Computed values

Ta4GaGeC2 in P-6m2, on the lattice of V4GaGeC2 / PBEsol / density of states within about 0.2 eV of the Fermi level 0.286 states/eV per atom
La2Li3AlPb4 in P-4m2 / r2SCAN / density of states within about 0.2 eV of the Fermi level 0.098 states/eV per atom
Pt2Zn4InSi in P-6m2 / WC / density of states within about 0.2 eV of the Fermi level 0.193 states/eV per atom
HfZnGa in P63/mmc, same cell size and shape as TiZnGa / PBEsol / density of states within about 0.2 eV of the Fermi level 0.277 states/eV per atom
OsAl2B2 in P4/mbm / HSE06 / density of states within about 0.2 eV of the Fermi level 0.149 states/eV per atom / shear modulus (Hill average) 132.1 GPa / Young's modulus (Hill average) 336.1 GPa / elastic constant C11 592.8 GPa / elastic constant C12 111.7 GPa / elastic constant C13 90.31 GPa
ScTi2CrO6 in R3 / WC (remark: doubtful) / density of states within about 0.2 eV of the Fermi level 0.396 states/eV per atom / spin polarisation near the Fermi level -40.65 % / largest spin moment on one atom 2.260 μB
Fe3CoPt2 in P2/m, -2.4% biaxial strain in the (010) plane / PBEsol / density of states within about 0.2 eV of the Fermi level 0.574 states/eV per atom / spin polarisation near the Fermi level -38.58 % / largest spin moment on one atom 2.778 μB / mean in-plane stress, positive in tension -9.699 GPa
Fe6IrAl in R-3m / HSE06 / density of states within about 0.2 eV of the Fermi level 0.193 states/eV per atom / spin polarisation near the Fermi level 39.96 % / largest spin moment on one atom 3.291 μB
Cd2SnGeAs4 in I-42m, +4.5% shear, axes [110] and [001] / r2SCAN / density of states within about 0.2 eV of the Fermi level 0.073 states/eV per atom / energy relative to the unstrained cell 5.944 meV/atom / shear stress 1.563 GPa
Ti3Mo5 in Im-3m, same cell size and shape as V3Mo5 / PBEsol / density of states within about 0.2 eV of the Fermi level 1.143 states/eV per atom / shear modulus (Hill average) 42.49 GPa / Young's modulus (Hill average) 120.9 GPa / elastic constant C11 369.2 GPa / elastic constant C12 208.7 GPa / elastic constant C44 26.96 GPa
Pd2In3 in P-3m1 / TASK / density of states within about 0.2 eV of the Fermi level 0.252 states/eV per atom
YZn2Al in P63/mmc, same cell size and shape as YPd2Al / BLYP / density of states within about 0.2 eV of the Fermi level 0.223 states/eV per atom
Nb6MnMg in Pm-3, uniaxially strained by -2.4% along [111] / HSE06 / density of states within about 0.2 eV of the Fermi level 0.520 states/eV per atom / energy relative to the unstrained cell -3.786 meV/atom / uniaxial stress, positive in tension 3.502 GPa
FePd2PtNi4 in Pmmm / PBEsol / density of states within about 0.2 eV of the Fermi level 1.209 states/eV per atom / spin polarisation near the Fermi level -56.88 % / shear modulus (Hill average) 91.13 GPa / Young's modulus (Hill average) 240.3 GPa / largest spin moment on one atom 3.004 μB / Poisson's ratio (Hill average) 0.319
RuZrVN2 in R3m, same cell size and shape as RuZrNbN2 / LDA / density of states within about 0.2 eV of the Fermi level 0.660 states/eV per atom / spin polarisation near the Fermi level 5.06 % / largest spin moment on one atom 0.993 μB
TiPt2Al in P4/mmm, -3% equibiaxial strain in (001) / r2SCAN / density of states within about 0.2 eV of the Fermi level 0.480 states/eV per atom / mean Fermi velocity 4.790 10⁵ m/s / mean in-plane stress, positive in tension -8.007 GPa
SrCuSb2 in P4/nmm, on the lattice of CaCuSb2 / OFR2 / density of states within about 0.2 eV of the Fermi level 0.424 states/eV per atom
TiMo2TaSi4 in Pmm2, +2.4% equibiaxial strain in (100) / sX-LDA / density of states within about 0.2 eV of the Fermi level 0.345 states/eV per atom
Ca3LaSe4 in Cmmm, -2.25% uniaxial strain along [010] / r2SCAN-L / density of states within about 0.2 eV of the Fermi level 0.291 states/eV per atom
Co3AgAl4 in P4/mmm, at 6 GPa / HSE12s (remark: doubtful: the k-mesh, or the interpolation on it, may be too coarse) / density of states within about 0.2 eV of the Fermi level 0.239 states/eV per atom
Pd8Tl in I4/mmm, same cell size and shape as Pd8Al / optB88-vdW / density of states within about 0.2 eV of the Fermi level 1.120 states/eV per atom
Ag4Co in Ibam / HSE06 / density of states within about 0.2 eV of the Fermi level 0.268 states/eV per atom / spin polarisation near the Fermi level -7.77 % / largest spin moment on one atom 2.180 μB
Cu3Au-type PtNi3, +2% equibiaxial strain in (111) / r2SCAN / density of states within about 0.2 eV of the Fermi level 1.162 states/eV per atom / mean Fermi velocity 3.005 10⁵ m/s / spin polarisation near the Fermi level -74.26 % / largest spin moment on one atom 0.931 μB
Ru3Pt in Imm2, +3% shear, axes [100] and [010] / r2SCAN+SOC / density of states within about 0.2 eV of the Fermi level 1.034 states/eV per atom / mean Fermi velocity 3.855 10⁵ m/s
W2N3Br3 in Pm, same cell size and shape as W2N3I3 / HSE06 / density of states within about 0.2 eV of the Fermi level 0.289 states/eV per atom
FeCoPtAu5 in Pmm2 / HSE06 / density of states within about 0.2 eV of the Fermi level 0.315 states/eV per atom / spin polarisation near the Fermi level -30.62 % / largest spin moment on one atom 3.571 μB
Sr5Ag in P4/mmm, +1% equibiaxial strain in (100) / HSE06 / density of states within about 0.2 eV of the Fermi level 0.960 states/eV per atom / energy relative to the unstrained cell 1.106 meV/atom / mean in-plane stress, positive in tension 0.319 GPa
HfZr2Ge2 in P3m1 / LDA / density of states within about 0.2 eV of the Fermi level 0.647 states/eV per atom
Zr2C in P-3m1 / r2SCAN / density of states within about 0.2 eV of the Fermi level 0.609 states/eV per atom / mean Fermi velocity 3.282 10⁵ m/s / shear modulus (Hill average) 51.94 GPa / Young's modulus (Hill average) 136.8 GPa / elastic constant C11 301.2 GPa / elastic constant C12 62.20 GPa
Ta2AuAl in I4/mmm / rSCAN / density of states within about 0.2 eV of the Fermi level 0.506 states/eV per atom / mean Fermi velocity 5.138 10⁵ m/s
ZrCuAl in Imma / PBEsol+SOC / density of states within about 0.2 eV of the Fermi level 1.187 states/eV per atom
AgAl4 in R-3m, uniaxially strained by -2.4% along [1-100] / LDA / density of states within about 0.2 eV of the Fermi level 0.311 states/eV per atom